Calculated properties

SnGeS3, isolated sheet, under an in-plane biaxial strain of +1% by r2SCAN meta-GGA → mean distance to the nearest neighbour 2.291 Å, height between the outermost atoms 7.128 Å, shortest distance from S to its first shell of neighbours 2.199 Å, longest distance from S to its first shell of neighbours 2.239 Å
trigonal Ge2Zn2SeTe3 [P3m1], using the Sn2Zn2SeTe3 cell parameters by r2SCAN+rVV10 → mean distance to the nearest neighbour 2.637 Å, mean distance from the Ge site to its 3 nearest neighbours 2.810 Å
Fe3Mn2Pt4Au3 [P2/m], on the lattice of Fe3Mn2Pt4Ni3 by DFT (PBEsol) → mean distance to the nearest neighbour 2.562 Å, mean distance from the Au site to its 12 nearest neighbours 2.616 Å
tetragonal lanthanum cobalt platinum carbide (La2CoPtC) [P4/mmm], using the La2CoAuC cell parameters by r2SCAN meta-GGA → mean distance to the nearest neighbour 2.448 Å, mean distance from the Pt site to its 22 nearest neighbours 3.729 Å
trigonal CTi2 [P-3m1], using the CV2 cell parameters by r2SCAN meta-GGA → mean distance to the nearest neighbour 2.025 Å, mean distance from the Ti site to its 3 nearest neighbours 2.025 Å
trigonal TiWS2Se2 [P-3m1], using the NbWS2Se2 cell parameters by r2SCAN+D3(BJ) → mean distance to the nearest neighbour 2.457 Å, mean distance from the Ti site to its 6 nearest neighbours 2.474 Å
triclinic manganese zinc tungsten oxide (MnZn2WO6) [P1], uud spin arrangement by DFT (PBEsol) → mean distance to the nearest neighbour 1.926 Å
monoclinic sodium chromium hydride (Na3CrH6) [C2/m], (001) biaxial strain, ε∥ = -1.5%, ε⊥ = 0 by HSE06 hybrid DFT → mean distance to the nearest neighbour 1.877 Å, shortest distance from Na to its first shell of neighbours 2.164 Å, longest distance from Na to its first shell of neighbours 2.425 Å